First-principles data

Compound & Space group & Case & Theory & Remark & Lowest zone-center optical phonon frequency (negative if imaginary) [1/cm] \\
\hline
Hg1 Se4 Te1 Zn4 & Imm2 & - & PET-OMAD-S+D3(BJ) (machine-learned potential) & - & 25.03 \\
titanium germanide Ti$_7$Ge & Pm$\bar{3}$ & lattice fixed to that of V$_7$Ge & r²SCAN & - & 69.40 \\
trigonal Se & P3121 & +1.5% uniaxial strain along [1-100] & optB88-vdW & doubtful: it relaxed to a cell whose proportions differ from the given one's by over 8% & 113.5 \\
LuNbSe4 & C2/c & - & GGA-PBEsol & - & 41.76 \\